Computed values

crystal, space group, case, method, remark, result
orthorhombic Li3BrI2, "Imm2, #44", -, LDA, doubtful, hole mass (harmonic mean over directions) 1.103 m_e
Mn2Fe2Ni3, Imm2, -, r2SCAN, doubtful, formation energy 0.03 eV/atom
In2Al5P6As, R3m, +1.5% biaxial strain in the (11-20) plane, PBEsol, -, computed smallest direct gap 1.529 eV
hexagonal Sc4GaC2Pb, "P-6m2, #187", -, HSE06, -, density of states within about 0.2 eV of the Fermi level 0.150 states/eV per atom; shear modulus (Hill average) 67.67 GPa; Young's modulus (Hill average) 164.4 GPa; elastic constant C11 202.1 GPa; elastic constant C12 66.05 GPa; elastic constant C13 29.51 GPa
trigonal ZnMg5Se3Te3, "P3m1, #156", "biaxial ε∥ = +0.75%, (11-20) plane", PBEsol, -, "hole mass (harmonic mean over directions) 0.385 m_e; energy relative to the unstrained cell 0.616 meV/atom; mean in-plane stress, positive in tension 0.481 GPa"
rhombohedral Bi2CaLi2Na2, "R-3m, #166", -, PET-MAD-S 1.6 (machine-learned potential), -, lowest optical phonon at the zone centre (negative if imaginary) 54.01 cm⁻¹
monoclinic Ti2Zr2Ge3, "C2/m, #12", -, PBEsol, -, formation energy -0.40 eV/atom
monoclinic PbSnBeMgAs4, "C2, #5", C2 ordering, r2SCAN, doubtful: it includes the strain energy of another functional's geometry, formation energy -0.25 eV/atom
InGaSeTe, P-6m2, -, r²SCAN+D3(BJ), -, electron effective mass 0.09 m_e
tetragonal NpSbS, "P4/nmm, #129", -, PBEsol+SOC, -, magnetic moment 1.12 μB/atom
tetragonal Al2Ba2P2O, "I4/mmm, #139", -, r2SCAN, -, formation energy -1.28 eV/atom
rhombohedral Zn4Mg3S5Se2, "R3m, #160", -, r2SCAN, -, lattice constant a 3.934 Å; lattice constant c 68.11 Å; density 3.562 g/cm³; mean distance to the nearest neighbour 2.388 Å